intermetallic Ni₅Au₃ in Cmmm by r²SCAN → logarithmic volume derivative of the magnetic moment 1.86, bulk modulus (K) 183 GPa
EuZn₂Sb₂ (europium zinc antimonide) in P3̄m1 by r2SCAN+rVV10 → logarithmic volume derivative of the magnetic moment 0.00, bulk modulus (K) 51.6 GPa
YVGe₃ (yttrium vanadium germanide) in P6₃/mmc by r²SCAN → logarithmic volume derivative of the magnetic moment 2.38, bulk modulus (K) 96.0 GPa
intermetallic Y₅Sn in Cmmm by r²SCAN → logarithmic volume derivative of the magnetic moment 2.18, bulk modulus (K) 45.3 GPa